Relaxed structures from a DFT study of Cu substituting for Ta at the (10-12) twin boundary in WC-type TaN

They can include metastable forms and reference structures, such as a clean host or a free molecule. Learned potentials proposed many of the starting structures, and made any amorphous part.

A periodic cell (CuN88Ta87), relaxed in r2SCAN with the first 24 atoms held:
176
Lattice="5.873 5.8473 0 -5.873 5.8473 0 0 0 28.5803" pbc="T T T"
N 0 0.458 0.198
Ta -4.405 4.554 0.207
Ta -1.468 4.554 0.207
Ta 1.468 4.554 0.207
Ta 4.405 4.554 0.207
N -2.937 6.305 0.198
N 0 6.305 0.198
N 2.937 6.305 0.198
N -2.936 3.952 1.612
N 0 3.952 1.612
N 2.936 3.952 1.612
N 0 9.799 1.612
Ta 0 1.854 1.79
Ta -2.937 7.701 1.79
Ta 0 7.701 1.79
Ta 2.937 7.701 1.79
N -4.405 5.144 26.833
N -1.468 5.144 26.833
N 1.468 5.143 26.833
N 4.405 5.144 26.833
Ta -4.405 7.285 27.566
Ta -1.468 7.285 27.566
Ta 1.468 7.285 27.566
Ta 4.405 7.285 27.566
N -4.405 6.34 2.82
N -1.468 6.34 2.82
N 1.468 6.34 2.82
N 4.405 6.34 2.82
Ta -1.468 4.141 3.145
Ta 1.468 4.141 3.145
Ta -1.468 9.988 3.145
Ta 1.468 9.988 3.145
N 0 2.701 4.004
N -2.937 8.548 4.004
N 0 8.548 4.004
N 2.936 8.548 4.003
Ta 0 0.535 4.38
Ta -2.936 6.383 4.38
Ta 0 6.383 4.38
Ta 2.937 6.383 4.38
N -4.405 4.928 5.237
N -1.469 4.928 5.238
N 1.468 4.928 5.237
N 4.404 4.928 5.237
Ta -1.468 2.749 5.653
Ta 1.468 2.749 5.654
Ta -1.468 8.596 5.654
Ta 1.468 8.596 5.653
N 0 1.298 6.492
N -2.937 7.145 6.492
N 0 7.145 6.492
N 2.936 7.145 6.491
Ta -2.937 4.966 6.903
Ta 0 4.966 6.903
Ta 2.936 4.965 6.902
Ta 0 10.813 6.903
N -1.469 3.518 7.749
N 1.468 9.365 7.749
N 1.468 3.518 7.75
N -1.468 9.365 7.75
Ta -4.405 7.183 8.158
Ta -1.468 7.183 8.158
Ta 1.468 7.184 8.156
Ta 4.405 7.184 8.156
N -2.937 5.734 8.997
N -0.001 5.734 8.996
N 2.936 5.734 8.994
N 0.001 11.581 8.996
Ta -2.937 3.546 9.419
Ta -0.002 3.546 9.421
Ta 2.936 3.547 9.422
Ta 0.001 9.394 9.421
N -1.468 2.109 10.253
N 1.468 2.11 10.253
N -1.468 7.957 10.253
N 1.468 7.957 10.253
Ta 1.467 5.763 10.65
Ta 4.406 5.763 10.65
Ta -4.404 5.761 10.654
Ta -1.469 5.761 10.654
N -2.937 4.323 11.527
N 0.002 4.327 11.533
N 2.937 4.328 11.518
N -0.002 10.175 11.533
Ta 0.003 2.151 11.959
Ta -2.937 8 11.964
Ta -0.004 7.998 11.959
Ta 2.936 7.999 11.957
N -4.405 6.561 12.539
N -1.468 6.561 12.539
N 1.462 6.575 12.534
N 4.411 6.574 12.534
Ta 1.45 4.461 13.237
Ta 4.422 4.461 13.237
Ta -4.376 4.425 13.265
Ta -1.498 4.424 13.265
N 2.936 5.4 14.399
N -2.937 5.419 14.517
N 0.004 5.423 14.494
Ta -4.408 7.118 14.505
Ta -1.465 7.119 14.505
Ta 1.472 7.123 14.51
Ta 4.4 7.124 14.51
N -0.005 11.27 14.494
Cu 2.936 3.733 15.417
N 0.043 1.957 15.916
N -2.937 7.739 15.916
N 2.936 7.742 15.908
N -0.044 7.804 15.916
Ta -2.937 4 16.083
Ta -0.009 4.073 16.086
Ta 0.009 9.92 16.086
N -4.404 5.379 17.119
N -1.469 5.379 17.119
N 1.368 5.407 17.132
N 4.505 5.407 17.132
Ta -1.452 1.717 17.441
Ta 1.451 7.565 17.441
Ta 1.5 1.711 17.47
Ta -1.5 7.559 17.47
N -2.937 3.145 18.3
N 0.016 3.154 18.298
N -0.015 9.001 18.298
N 2.937 3.076 18.412
Ta 2.936 5.262 18.574
Ta -2.937 5.315 18.685
Ta -0.01 5.319 18.696
Ta 0.009 11.166 18.696
N -4.405 6.768 19.548
N -1.468 6.768 19.548
N 1.476 6.758 19.521
N 4.398 6.758 19.521
Ta -1.471 3.095 19.952
Ta 1.474 3.094 19.971
Ta -1.475 8.942 19.97
Ta 1.47 8.942 19.952
N -2.936 4.546 20.793
N -0.001 4.549 20.801
N 2.937 4.552 20.781
N 0.001 10.397 20.801
Ta -0.004 0.881 21.206
Ta -2.936 6.726 21.214
Ta 0.004 6.728 21.206
Ta 2.937 6.718 21.178
N -1.472 2.329 22.045
N 1.472 8.176 22.045
N 1.468 2.33 22.056
N -1.468 8.178 22.056
Ta -4.405 4.514 22.458
Ta -1.467 4.514 22.458
Ta 1.47 4.517 22.457
Ta 4.404 4.517 22.457
N 0 0.119 23.298
N -2.936 5.964 23.3
N 0 5.966 23.298
N 2.937 5.967 23.289
Ta 0 2.307 23.721
Ta -2.936 8.155 23.723
Ta 0.001 8.154 23.721
Ta 2.937 8.151 23.715
N -1.469 3.746 24.55
N 1.469 9.594 24.55
N 1.468 3.748 24.551
N -1.468 9.595 24.551
Ta -4.405 5.943 24.956
Ta -1.468 5.943 24.956
Ta 1.469 5.943 24.954
Ta 4.404 5.943 24.954
N 0 1.533 25.834
N -2.937 7.381 25.835
N 0 7.381 25.834
N 2.937 7.381 25.833
Ta -2.937 3.704 26.249
Ta 0 3.705 26.25
Ta 2.937 3.705 26.251
Ta 0 9.552 26.251

A slab (CuN88Ta87, net moment 1.8 μB), relaxed in r2SCAN with the first 24 atoms held:
176
Lattice="5.873 5.8473 0 -5.873 5.8473 0 0 0 40.48" pbc="T T F"
N -4.404 5.223 18.305
N -1.467 5.223 18.305
N 1.469 5.222 18.305
N 4.405 5.223 18.305
Ta -1.467 1.519 19.036
Ta 1.469 1.519 19.036
Ta -1.468 7.366 19.036
Ta 1.469 7.366 19.036
N 0.001 0.54 20.251
Ta -4.404 4.637 20.262
Ta -1.467 4.637 20.262
Ta 1.469 4.637 20.262
Ta 4.405 4.637 20.262
N -2.936 6.387 20.251
N 0.001 6.387 20.251
N 2.937 6.387 20.251
N -2.936 4.034 21.664
N 0.001 4.033 21.664
N 2.937 4.034 21.664
N 0.001 9.881 21.664
Ta 0.001 1.935 21.844
Ta -2.936 7.782 21.844
Ta 0.001 7.782 21.844
Ta 2.937 7.782 21.844
Ta 4.405 6.218 6.5
Ta -4.377 6.254 6.528
Ta 1.441 6.255 6.528
Cu -1.47 6.17 6.589
N 0.005 1.806 7.324
N -2.993 7.706 7.269
N 0.058 7.706 7.269
N 2.932 7.653 7.325
Ta -2.9 3.968 7.617
Ta -0.036 3.969 7.617
Ta 2.922 3.966 7.594
Ta 0.016 9.813 7.594
N 4.405 5.441 8.475
N -4.403 5.455 8.478
N 1.467 5.456 8.478
N -1.468 5.365 8.615
Ta -1.468 1.773 8.922
Ta 1.469 1.778 8.924
Ta -1.468 7.586 8.859
Ta 1.469 7.625 8.925
N -2.943 3.225 9.746
N 0.008 3.225 9.746
N 2.945 3.221 9.731
N -0.007 9.068 9.731
Ta 2.94 5.39 10.15
Ta -0.002 11.237 10.15
Ta -2.931 5.388 10.161
Ta -0.004 5.389 10.161
N -4.407 6.844 11.01
N -1.468 6.844 10.993
N 1.471 6.844 11.011
N 4.405 6.84 11.008
Ta -1.468 3.18 11.424
Ta 1.472 3.185 11.419
Ta -1.468 9.024 11.402
Ta 1.465 9.032 11.419
N 2.94 4.627 12.248
N -0.003 10.475 12.248
N -2.936 4.63 12.256
N 0.001 4.63 12.256
Ta 0.001 0.968 12.671
Ta -2.936 6.816 12.67
Ta 0 6.816 12.67
Ta 2.937 6.815 12.671
N -1.468 2.416 13.513
N 1.469 2.417 13.512
N -1.468 8.265 13.506
N 1.469 8.265 13.512
Ta -4.404 4.6 13.925
Ta -1.468 4.6 13.926
Ta 1.469 4.6 13.925
Ta 4.406 4.598 13.922
N 0 0.202 14.759
N 2.938 6.049 14.759
N -2.936 6.05 14.76
N 0.001 6.05 14.76
Ta 0.001 2.391 15.188
Ta -2.936 8.238 15.187
Ta 0.001 8.238 15.187
Ta 2.937 8.238 15.189
N -1.468 3.831 16.015
N 1.469 3.831 16.015
N -1.468 9.678 16.014
N 1.469 9.678 16.015
Ta -4.404 6.026 16.425
Ta -1.467 6.026 16.425
Ta 1.469 6.025 16.425
Ta 4.405 6.025 16.424
N 0 1.615 17.299
N -2.936 7.463 17.299
N 0.001 7.463 17.299
N 2.937 7.463 17.299
Ta -2.936 3.787 17.72
Ta 0.001 3.787 17.72
Ta 2.937 3.787 17.719
Ta 0.001 9.635 17.719
N -4.404 6.42 22.874
N -1.468 6.42 22.874
N 1.469 6.42 22.874
N 4.405 6.42 22.874
Ta -1.468 4.22 23.2
Ta 1.469 4.22 23.2
Ta -1.468 10.067 23.2
Ta 1.469 10.067 23.2
N 0.001 2.779 24.055
N -2.936 8.627 24.055
N 0.001 8.627 24.055
N 2.937 8.627 24.055
Ta 0.001 0.613 24.435
Ta -2.936 6.46 24.435
Ta 0.001 6.46 24.435
Ta 2.937 6.46 24.435
N -4.404 5.005 25.288
N -1.468 5.005 25.288
N 1.469 5.005 25.288
N 4.405 5.005 25.288
Ta -1.468 2.826 25.711
Ta 1.469 2.826 25.711
Ta -1.468 8.673 25.711
Ta 1.469 8.673 25.711
N 0.001 1.375 26.541
N -2.936 7.222 26.541
N 0.001 7.222 26.541
N 2.937 7.222 26.541
Ta -2.936 5.042 26.962
Ta 0.001 5.042 26.962
Ta 2.937 5.042 26.962
Ta 0.001 10.889 26.962
N -1.468 3.596 27.801
N 1.469 3.596 27.801
N -1.468 9.443 27.801
N 1.469 9.443 27.801
Ta -4.404 7.259 28.217
Ta -1.467 7.259 28.217
Ta 1.469 7.259 28.217
Ta 4.405 7.259 28.217
N -2.936 5.813 29.03
N 0.001 5.813 29.03
N 2.937 5.813 29.03
N 0.001 11.66 29.03
Ta -2.936 3.615 29.486
Ta 0.001 3.615 29.486
Ta 2.937 3.615 29.486
Ta 0.001 9.462 29.486
N -1.467 2.186 30.337
N 1.469 2.186 30.338
N -1.467 8.033 30.337
N 1.469 8.033 30.338
Ta -4.404 5.858 30.702
Ta -1.468 5.858 30.702
Ta 1.469 5.858 30.702
Ta 4.405 5.858 30.702
N -2.936 4.421 31.468
N 0.001 4.421 31.468
N 2.937 4.421 31.468
N 0.001 10.268 31.468
Ta 0 2.182 32.094
Ta -2.936 8.03 32.094
Ta 0 8.03 32.094
Ta 2.937 8.03 32.094
N -4.404 6.61 32.695
N -1.468 6.61 32.695
N 1.469 6.61 32.695
N 4.405 6.61 32.695
Ta -4.405 4.514 33.214
Ta -1.468 4.514 33.214
Ta 1.468 4.514 33.214
Ta 4.405 4.514 33.214
N -2.936 3.551 33.979
N 0 3.551 33.978
N 2.937 3.551 33.978
N 0 9.399 33.978

A slab (CuN88Ta87, net moment 3.4 μB), relaxed in r2SCAN with the first 24 atoms held:
176
Lattice="5.873 5.8473 0 -5.873 5.8473 0 0 0 40.48" pbc="T T F"
N -4.404 5.223 18.305
N -1.467 5.223 18.305
N 1.469 5.222 18.305
N 4.405 5.223 18.305
Ta -1.467 1.519 19.036
Ta 1.469 1.519 19.036
Ta -1.468 7.366 19.036
Ta 1.469 7.366 19.036
N 0.001 0.54 20.251
Ta -4.404 4.637 20.262
Ta -1.467 4.637 20.262
Ta 1.469 4.637 20.262
Ta 4.405 4.637 20.262
N -2.936 6.387 20.251
N 0.001 6.387 20.251
N 2.937 6.387 20.251
N -2.936 4.034 21.664
N 0.001 4.033 21.664
N 2.937 4.034 21.664
N 0.001 9.881 21.664
Ta 0.001 1.935 21.844
Ta -2.936 7.782 21.844
Ta 0.001 7.782 21.844
Ta 2.937 7.782 21.844
Ta -4.404 6.19 6.498
Ta -1.468 6.19 6.498
Ta 1.469 6.19 6.499
Ta 4.405 6.19 6.498
N 0.001 1.784 7.31
N -2.936 7.632 7.31
N 0.001 7.632 7.31
N 2.937 7.632 7.31
Ta -2.936 3.96 7.607
Ta 0 3.96 7.607
Ta 2.937 3.96 7.607
Ta 0 9.807 7.607
N -4.404 5.428 8.485
N -1.468 5.428 8.485
N 1.469 5.428 8.485
N 4.405 5.428 8.485
Ta -1.468 1.766 8.913
Ta 1.469 1.766 8.913
Ta -1.468 7.613 8.913
Ta 1.469 7.613 8.913
N -2.936 3.222 9.747
N 0 3.223 9.747
N 2.937 3.222 9.747
N 0 9.07 9.747
Ta -2.936 5.389 10.151
Ta 0 5.389 10.151
Ta 2.937 5.389 10.151
Ta 0 11.236 10.151
N -4.405 6.839 11.007
N -1.468 6.839 11.007
N 1.468 6.839 11.007
N 4.405 6.839 11.007
Ta -1.468 3.183 11.417
Ta 1.469 3.183 11.417
Ta -1.468 9.03 11.417
Ta 1.468 9.03 11.417
N -2.936 4.628 12.252
N 0 4.628 12.252
N 2.937 4.628 12.252
N 0 10.476 12.252
Ta 0 0.967 12.67
Ta -2.936 6.815 12.67
Ta 0.001 6.815 12.67
Ta 2.937 6.815 12.67
N -1.468 2.416 13.511
N 1.469 2.416 13.511
N -1.468 8.264 13.511
N 1.469 8.264 13.511
Ta -4.404 4.599 13.925
Ta -1.468 4.599 13.925
Ta 1.469 4.599 13.925
Ta 4.405 4.599 13.925
N 0.001 0.202 14.76
N -2.936 6.049 14.76
N 0.001 6.049 14.76
N 2.937 6.049 14.76
Ta 0.001 2.39 15.188
Ta -2.936 8.238 15.188
Ta 0.001 8.238 15.188
Ta 2.937 8.238 15.188
N -1.468 3.83 16.015
N 1.469 3.83 16.015
N -1.468 9.678 16.015
N 1.469 9.678 16.015
Ta -4.404 6.025 16.425
Ta -1.467 6.025 16.425
Ta 1.469 6.025 16.425
Ta 4.405 6.025 16.425
N 0.001 1.615 17.299
N -2.936 7.463 17.299
N 0.001 7.463 17.3
N 2.937 7.463 17.3
Ta -2.936 3.787 17.72
Ta 0.001 3.787 17.719
Ta 2.937 3.787 17.719
Ta 0.001 9.635 17.719
N -4.405 6.419 22.874
N -1.467 6.419 22.873
N 1.47 6.419 22.874
N 4.405 6.42 22.875
Ta -1.468 4.218 23.201
Ta 1.469 4.219 23.2
Ta -1.468 10.066 23.2
Ta 1.469 10.066 23.2
N 0 2.778 24.057
N -2.936 8.626 24.055
N 0.001 8.626 24.055
N 2.938 8.625 24.057
Ta 0 0.612 24.436
Ta -2.936 6.46 24.434
Ta 0.001 6.46 24.434
Ta 2.938 6.459 24.436
N -4.405 5.005 25.289
N -1.468 5.004 25.288
N 1.469 5.005 25.289
N 4.405 5.004 25.289
Ta -1.468 2.822 25.716
Ta 1.468 2.825 25.71
Ta -1.468 8.673 25.71
Ta 1.47 8.673 25.71
N -0.002 1.372 26.547
N -2.935 7.221 26.539
N 0 7.221 26.539
N 2.94 7.219 26.547
Ta -2.936 5.043 26.958
Ta 0 5.043 26.958
Ta 2.939 5.039 26.964
Ta -0.001 10.887 26.964
N -1.468 3.591 27.797
N 1.468 3.597 27.796
N -1.468 9.44 27.8
N 1.469 9.445 27.796
Ta 4.405 7.244 28.239
Ta -4.411 7.261 28.215
Ta -1.468 7.263 28.212
Ta 1.476 7.261 28.215
N -2.934 5.82 29.027
N -0.001 5.82 29.027
N 2.947 5.806 29.052
N -0.009 11.654 29.052
Ta -2.925 3.62 29.478
Ta -0.01 3.62 29.478
Ta 2.922 3.609 29.476
Ta 0.016 9.457 29.476
N 1.433 2.207 30.316
N 1.505 8.054 30.316
N -1.467 2.178 30.358
N -1.468 8.058 30.368
Ta -4.397 5.869 30.686
Ta -1.468 5.889 30.693
Ta 1.462 5.869 30.686
Ta 4.405 5.801 30.802
N 2.805 4.427 31.388
N -2.911 4.457 31.444
N -0.024 4.457 31.444
N 0.133 10.275 31.388
Ta -0.011 2.273 32.116
Ta 2.948 8.121 32.116
Ta -2.962 8.107 32.191
Ta 0.026 8.108 32.191
N -4.391 6.67 32.639
N 1.456 6.67 32.639
N -1.467 6.64 32.656
N 4.404 6.682 32.683
Ta -4.543 4.548 33.204
Ta 1.608 4.547 33.204
Ta -1.468 4.56 33.214
Cu 4.405 4.813 33.569
N 3.009 3.393 33.798
N -0.072 9.24 33.798
N -2.989 3.621 33.935
N 0.053 3.62 33.934
